Simulation summary

According to r²SCAN+rVV10, C16H10O4 [P-1] has a mean Bader charge (C) of 0.24 e, a mean Bader charge (H) of 0.07 e and a mean Bader charge (O) of -1.13 e. According to r²SCAN+rVV10, AgBr6K3Tl2 [C2/m] has a band centre from the valence band top (filled shells, Ag 4d) of -1.59 eV, an electrons per atom (filled shells, Br 4p) of 5.6 and a band centre from the valence band top (filled shells, Br 4p) of -1.56 eV. At the r2SCAN level, Ba3O9Te2 [P6_3/mmc] shows an electrons per atom (filled shells, Ba 5p) of 5.9, a band centre from the valence band top (filled shells, Ba 5p) of -10.41 eV, an electrons per atom (filled shells, Te 5s) of 0.7, a band centre from the valence band top (filled shells, Te 5s) of -8.80 eV, an electrons per atom (filled shells, Te 5p) of 1.3 and a band centre from the valence band top (filled shells, Te 5p) of -4.71 eV. At the r²SCAN shifted to the HSE06 gap level, LiMg2AlS4 [Pmn21] shows a refractive index at 589 nm (along a) of 2.04, a refractive index at 589 nm (along b) of 2.05 and a refractive index at 589 nm (along c) of 2.06. At the r2SCAN level, YRh2Al10 [Cmcm] shows an interband ε2 (0.5 eV) of 66, an interband ε2 (0.75 eV) of 55, an interband ε2 (1 eV) of 48, an interband ε2 (1.25 eV) of 43, an interband ε2 (1.5 eV) of 32 and an interband ε2 (2 eV) of 34. According to r²SCAN+rVV10, CrSnSe3 [R-3] has an energy above hull of 108 meV/atom, a cohesive energy of 3.60 eV/atom, a density of 5.67 g/cm³ and a formation energy with spin-orbit coupling of -0.536 eV/atom. According to r²SCAN+U, Cr2FeO24P6Ti3 [P1] has a log moment slope with log volume of 0.07 and a hydrostatic bulk modulus of 120 GPa. According to r2SCAN, BaNb2O8Sn [C2/m] has a shear modulus of 24.9 GPa, a Young's modulus of 62.5 GPa, a Poisson ratio of 0.25, a density of 4.56 g/cm³, a hydrostatic bulk modulus of 30.0 GPa and a universal anisotropy index of 2.5. At the HSE06 level, Na2UPuN4 [P2/m] shows a calculated band gap of 1.91 eV. At the r2SCAN level, AlLi2Pd3 [P-3m1] shows a mean interband ε2 from 800 to 2500 nm of 44. At the r2SCAN level, Na3U3SnS8 [R-3m] shows a site moments (U) of 2.16 μB. According to r2SCAN, Cd2InLiS4 [Cm] has a calculated least direct gap of 1.78 eV.